{"compound": "trigonal Hf₅C₄S₂", "space_group": "P-3m1", "method": "r²SCAN", "formation enthalpy [eV per atom]": -1.23}
{"compound": "tetragonal KGaSb₄Si₂Se₁₂", "space_group": "P-42c", "method": "r²SCAN+rVV10", "formation enthalpy [eV per atom]": -0.48}